Calculated properties

DFT-PBEsol gives Al₃Ga₂Sb₂As₃ (Cm) (under biaxial strain of +0.5% in the (001) plane) an energy relative to the unstrained cell of 0.444 meV/atom and a mean in-plane stress, positive in tension of 0.565 GPa. MS-PBEl gives Na₃Ag₂AuF₆ (C2/m) (under biaxial strain of +1.6% in the (001) plane) an energy relative to the unstrained cell of 0.587 meV/atom and a mean in-plane stress, positive in tension of 0.604 GPa. DFT-PBEsol predicts that InAl₂PAs₂ (P3m1) (uniaxial strain ∥ [0001]: +2%) has an energy relative to the unstrained cell of 3.464 meV/atom and a uniaxial stress, positive in tension of 2.364 GPa. MACE-MPA-0 (machine-learned potential) gives MnFe2Co3 (P4/mmm) (-2.4% biaxial strain in the (110) plane) an energy relative to the unstrained cell of 18.32 meV/atom and a mean in-plane stress, positive in tension of -10.86 GPa. DFT (LDA) gives B₂NP (P4̄m2) (under biaxial strain of +2.4% in the (110) plane) an energy relative to the unstrained cell of 16.24 meV/atom and a mean in-plane stress, positive in tension of 12.56 GPa. DFT-PBEsol predicts that In₇N₂P₄As (R3m) (-2.25% uniaxial deformation along [112̄0], cell otherwise fixed) has an energy relative to the unstrained cell of 4.354 meV/atom and a uniaxial stress, positive in tension of -2.673 GPa. GAM predicts that MgSc₂GeO₆ (P3̄m1) (under biaxial strain of -1.6% in the (0001) plane) has an energy relative to the unstrained cell of 3.375 meV/atom and a mean in-plane stress, positive in tension of -3.293 GPa. SevenNet-0 (machine-learned potential) predicts that BaLaAu₂Sn₂ (P3̄m1) (uniaxial strain ∥ [0001]: +1.5%) has an energy relative to the unstrained cell of 0.504 meV/atom and a uniaxial stress, positive in tension of 0.363 GPa. r2SCAN+rVV10 gives zinc aluminum selenide (P4̄2m) (uniaxial strain ∥ [110]: +1.5%) an energy relative to the unstrained cell of 1.497 meV/atom and a uniaxial stress, positive in tension of 1.344 GPa. HISS gives Sn₅SSe₃Te (R3m) (uniaxial strain ∥ [0001]: -1.5%) an energy relative to the unstrained cell of 17.12 meV/atom and a uniaxial stress, positive in tension of 2.210 GPa. rVV10 gives Mo₃S₃Se₂Te (P3m1) (uniaxial strain ∥ [11̄00]: +1.6%) an energy relative to the unstrained cell of 2.434 meV/atom and a uniaxial stress, positive in tension of 2.376 GPa. DFT-r2SCAN gives Cs₂ScAlTe₄ (C2) (under biaxial strain of +3% in the (001) plane) an energy relative to the unstrained cell of 4.771 meV/atom and a mean in-plane stress, positive in tension of 0.535 GPa. r2SCAN+D4 predicts that CdZn₄Se₂Te₃ (R3m) (uniaxial strain ∥ [11̄00]: +2%) has an energy relative to the unstrained cell of 2.108 meV/atom and a uniaxial stress, positive in tension of 1.250 GPa. DFT-r2SCAN gives Li₃H₃I₂ClBr₃ (Cm) (under biaxial strain of +1% in the (001) plane) an energy relative to the unstrained cell of 0.448 meV/atom and a mean in-plane stress, positive in tension of 0.274 GPa. DFT (LDA) gives SrCdAsI (R3̄m) (under biaxial strain of +2% in the (0001) plane) an energy relative to the unstrained cell of 5.706 meV/atom and a mean in-plane stress, positive in tension of 1.439 GPa. PET-OMat-S (machine-learned potential) gives xenotime-type lutetium phosphate (uniaxial strain ∥ [001]: -3%) an energy relative to the unstrained cell of 10.61 meV/atom and a uniaxial stress, positive in tension of -10.08 GPa.